sodium germanide NaGe2 (#164) by PET-OMat-S (machine-learned potential) -> wavenumber of the lowest-lying optical phonon at the Brillouin zone centre (negative if imaginary) 107.7 cm^-1
indium aluminum phosphide InAlP2 (#115), under biaxial strain of +0.8% in the (001) plane by PET-MAD-S 1.6 (machine-learned potential) -> wavenumber of the lowest-lying optical phonon at the Brillouin zone centre (negative if imaginary) 105.5 cm^-1
silver mercury tin selenide Ag2HgSnSe4 (#121) by PBEsol -> wavenumber of the lowest-lying optical phonon at the Brillouin zone centre (negative if imaginary) 20.58 cm^-1
NiSi2 (Fm-3m), -3% uniaxial strain along [001], other dimensions held by PET-OMAD-S (machine-learned potential) -> wavenumber of the lowest-lying optical phonon at the Brillouin zone centre (negative if imaginary) 323.8 cm^-1
RuCoAl2 (P4/mmm), -2.4% biaxial strain in the (001) plane, other dimensions held by SevenNet-l3i5 (machine-learned potential) -> wavenumber of the lowest-lying optical phonon at the Brillouin zone centre (negative if imaginary) 149.6 cm^-1
Pt2Au intermetallic (#164), cell parameters taken from Pt2Pd by PBE -> wavenumber of the lowest-lying optical phonon at the Brillouin zone centre (negative if imaginary) 66.29 cm^-1
Si (#12), under biaxial strain of +1.6% in the (001) plane by modified Tersoff (force field) -> wavenumber of the lowest-lying optical phonon at the Brillouin zone centre (negative if imaginary) 82.16 cm^-1
MgZnO2 (Pmn21), -2% uniaxial strain along [010] by MACE-MPA-0 (machine-learned potential) -> wavenumber of the lowest-lying optical phonon at the Brillouin zone centre (negative if imaginary) 107.5 cm^-1
SnCdSSe (#25) by PBE -> wavenumber of the lowest-lying optical phonon at the Brillouin zone centre (negative if imaginary) 32.94 cm^-1
Si2GeSn (#156), under biaxial strain of +3% in the (0001) plane by GFN1-xTB (tight binding) -> wavenumber of the lowest-lying optical phonon at the Brillouin zone centre (negative if imaginary) 43.04 cm^-1
NaAuHg intermetallic (#187) by RPBE -> wavenumber of the lowest-lying optical phonon at the Brillouin zone centre (negative if imaginary) 18.48 cm^-1
Ga2TeSe (#187), at p = 4 GPa by PET-MAD-S 1.6+D3(BJ) (machine-learned potential) -> wavenumber of the lowest-lying optical phonon at the Brillouin zone centre (negative if imaginary) 32.12 cm^-1
Al3As2Sb (P3m1) by PET-OMat-S (machine-learned potential) -> wavenumber of the lowest-lying optical phonon at the Brillouin zone centre (negative if imaginary) 51.52 cm^-1
SeSnO4 (Cmmm) by PET-OMAD-S (machine-learned potential) -> wavenumber of the lowest-lying optical phonon at the Brillouin zone centre (negative if imaginary) -261.3 cm^-1
copper iron selenide CuFe5Se6 (#164) by SevenNet-l3i5 (machine-learned potential) -> wavenumber of the lowest-lying optical phonon at the Brillouin zone centre (negative if imaginary) 30.24 cm^-1
YSc2In3N6 (C2) by PET-OMat-S (machine-learned potential) -> wavenumber of the lowest-lying optical phonon at the Brillouin zone centre (negative if imaginary) 112.7 cm^-1
lithium magnesium antimonide LiMgSb (#129) by PBEsol -> wavenumber of the lowest-lying optical phonon at the Brillouin zone centre (negative if imaginary) 69.70 cm^-1
SnSi5N8 (Pm) by GFN1-xTB (tight binding) -> wavenumber of the lowest-lying optical phonon at the Brillouin zone centre (negative if imaginary) 94.14 cm^-1
wurtzite SiGe (#186) by PET-OMat-S (machine-learned potential) -> wavenumber of the lowest-lying optical phonon at the Brillouin zone centre (negative if imaginary) 72.54 cm^-1
hafnium tantalum titanium silicide HfTa2TiSi4 (#47) by PET-OMat-S (machine-learned potential) -> wavenumber of the lowest-lying optical phonon at the Brillouin zone centre (negative if imaginary) -37.82 cm^-1
lanthanum iron aluminum oxide La2FeAlO6 (#123) by PET-OMat-S (machine-learned potential) -> wavenumber of the lowest-lying optical phonon at the Brillouin zone centre (negative if imaginary) 73.88 cm^-1
ZrGa2-type TiAl2 by PBEsol -> wavenumber of the lowest-lying optical phonon at the Brillouin zone centre (negative if imaginary) 221.0 cm^-1
hafnium zirconium oxide HfZr4O10 (#87) by r2SCAN -> wavenumber of the lowest-lying optical phonon at the Brillouin zone centre (negative if imaginary) 113.9 cm^-1
Al2NP (#156), under biaxial strain of -1% in the (0001) plane by PBEsol -> wavenumber of the lowest-lying optical phonon at the Brillouin zone centre (negative if imaginary) 144.7 cm^-1
TaSbBr, free-standing 2D crystal by r2SCAN -> wavenumber of the lowest-lying optical phonon at the Brillouin zone centre (negative if imaginary) 76.88 cm^-1
barium zinc silicide BaZn2Si2 (#44) by PET-MAD-S 1.6 (machine-learned potential) -> wavenumber of the lowest-lying optical phonon at the Brillouin zone centre (negative if imaginary) 71.78 cm^-1
SnSiO4 (#186) by PBE -> wavenumber of the lowest-lying optical phonon at the Brillouin zone centre (negative if imaginary) -145.7 cm^-1
strontium lead hafnium oxide SrPbHf2O6 (#123) by PBE -> wavenumber of the lowest-lying optical phonon at the Brillouin zone centre (negative if imaginary) -87.58 cm^-1
rhombohedral Al4C3 (R-3m), +3% biaxial strain in the (0001) plane by PET-MAD-S 1.6+D3(BJ) (machine-learned potential) -> wavenumber of the lowest-lying optical phonon at the Brillouin zone centre (negative if imaginary) 175.0 cm^-1
LiAg7 intermetallic (#225) by GFN1-xTB (tight binding) -> wavenumber of the lowest-lying optical phonon at the Brillouin zone centre (negative if imaginary) 59.89 cm^-1
BaTeO4 (#216) by MACE-MPA-0 (machine-learned potential) -> wavenumber of the lowest-lying optical phonon at the Brillouin zone centre (negative if imaginary) -193.4 cm^-1
MgCu2 intermetallic (#227), at p = 15 GPa by RPBE -> wavenumber of the lowest-lying optical phonon at the Brillouin zone centre (negative if imaginary) 115.3 cm^-1